| Crystal | Symmetry | Functional | DOS within ~0.4 eV of E_F [states/eV per atom] |
|---|---|---|---|
| Sc2Rh4ZnSn | R-3m | N12 | 0.345 |